BaMg₃ [P6₃/mmc, hexagonal] by GGA-PBEsol -> electronic DOS in a window of about ±0.2 eV centered on the Fermi energy 1.067 states/eV per atom
MnCd3Se4 [P-42m] by GGA-PBEsol -> volume 27.0 Å³/atom